Calculated properties

Within r²SCAN fit to orders, Monte Carlo, MnAs8Te (space group Cmc2_1, orthorhombic) (transition: Néel) is found to have a Néel temperature from energy mapping of 280 K.

Within r²SCAN+U fit to orders, Monte Carlo, rhombohedral LaFeO3 (space group R-3c) is found to have a Néel temperature from energy mapping of 642 K. Experimentally, LaFeO3 (orthoferrite, Pnma) has a Néel temperature of 740 K (canted antiferromagnet, printed as Tc).

FeClF2 (space group P4_2/mnm, tetragonal) (transition: Néel) was studied in r²SCAN+U fit to orders, Monte Carlo, where its Néel temperature from energy mapping equals 192 K.

VO (space group Pmmn, orthorhombic) was studied in r²SCAN fit to orders, Monte Carlo, where its Néel temperature from energy mapping equals 1226 K.

CsFeO2 (space group I-42d) (transition: Néel) was studied in r²SCAN+U fit to orders, Monte Carlo, where its Néel temperature from energy mapping equals 843 K.

Within r²SCAN+U fit to orders, Monte Carlo, BaNi2F6 (space group Fm-3m, cubic) is found to have a Néel temperature from energy mapping of 199 K.

Within r²SCAN+U+rVV10 fit to orders, Monte Carlo, Rb3Fe2Br2Cl7 (space group C2/m) (transition: Néel) is found to have a Néel temperature from energy mapping of 157 K.

Within r²SCAN+U+rVV10 fit to orders, Monte Carlo, V5O4F2 (space group P-3m1) (transition: Néel) is found to have a Néel temperature from energy mapping of 486 K.

brucite-type Ni(OH)2 (transition: Néel) was studied in r²SCAN+rVV10 fit to orders, Monte Carlo, where its Néel temperature from energy mapping equals 22 K. In experiments on Ni(OH)2 (P-3m1), the Néel temperature is 28 K.

Within r²SCAN fit to orders, Monte Carlo, Rb2HgPdF6 (space group P2_1/c, monoclinic) (transition: Néel) is found to have a Néel temperature from energy mapping of 73 K.

Ag2Fe3O2F7 (space group Ima2, orthorhombic) (transition: Néel) was studied in r²SCAN+U fit to orders, Monte Carlo, where its Néel temperature from energy mapping equals 369 K.

Within r²SCAN+U fit to orders, Monte Carlo, CoF2 (space group Fm-3m) is found to have a Néel temperature from energy mapping of 7 K. When CoF2 (rutile, P42/mnm) is measured, the Néel temperature is 38 K (approximate).